DFT results

palladium(II) diphosphate (C2/c, #15), Ga-on-Pd substitution (site 2 of 2), 1 in 8
functional: PBEsol
energy of substitution: -2.33 eV

L12 TaCo3, Hf-on-Co substitution, 1 in 24
functional: PBEsol
energy of substitution: 1.35 eV

CuGePSe (R3m, #160), Bi-on-Se substitution, 1 in 13
functional: r²SCAN+SOC
remark: doubtful: it includes the strain energy of another functional's geometry
energy of substitution: 1.92 eV

MgTiTa2O8 (C2, #5), Bi-on-Ti substitution, 1 in 4
functional: PBEsol
energy of substitution: 7.68 eV

zinc orthosilicate-V (Imma, #74), Mn-on-Si substitution, 1 in 4
functional: r2SCAN
energy of substitution: 4.08 eV

BaSrCu (P1), Au substituting for Cu (site 2 of 2), 1 in 12
functional: PET-OMat-S (machine-learned potential)
energy of substitution: -1.31 eV

Ti6Ga2C (P-62m, #189), Ta-on-Ti substitution (14-fold site), 1 in 18
functional: BEEF-vdW
remark: doubtful: it includes the strain energy of another functional's geometry
energy of substitution: 0.28 eV

Mg2PtSn (P4/mmm, #123), Cu-on-Pt substitution, 1 in 8
functional: HSE06
remark: doubtful: it includes the strain energy of another functional's geometry
energy of substitution: 1.79 eV

K2NaInAs2 (C2/c, #15), P-on-As substitution, 1 in 8
functional: r²SCAN+D3(BJ)
remark: doubtful: it includes the strain energy of another functional's geometry
energy of substitution: 0.23 eV

Sn2GeSi9 (Pmm2, #25), Al-on-Si substitution (site 4 of 9), 1 in 36
functional: LAK
remark: doubtful: it includes the strain energy of another functional's geometry
energy of substitution: 0.64 eV

Ga2Al4N3P3 (P3m1, #156), Sn-on-P substitution (next to 4 Ga), 1 in 12
functional: PET-MAD-S 1.6 (machine-learned potential)
energy of substitution: 2.68 eV

CdI2-type silicon(IV) sulfide, Se-on-Si substitution, 1 in 9
functional: LDA
remark: doubtful: it includes the strain energy of another functional's geometry
energy of substitution: 2.49 eV